DFT results

Formula  Symmetry  Method  Result
CsMoBr6  C2/c  r2SCAN+U+rVV10  magnetisation 0.046 T
Ga2SeS  P-3m1  DFT-r2SCAN  r2SCAN gap without the coupling 1.75 eV
AgCuHgSnS4  I-4  DFT-r2SCAN  shear modulus 18.8 GPa; Young's modulus 51.4 GPa; Poisson ratio 0.37; density 5.60 g/cm³; hydrostatic bulk modulus 63.8 GPa; universal anisotropy index 1.0
ScInS3  Cmc21  r2SCAN+rVV10  electron mass within layers 0.83 m_e; electron density of states mass 2.2 m_e; effective density of conduction states at 300 K 8.4e+19 per cm³; distance to the next conduction band 0.00 eV; hole mass 0.72 m_e; hole mass within layers 1.5 m_e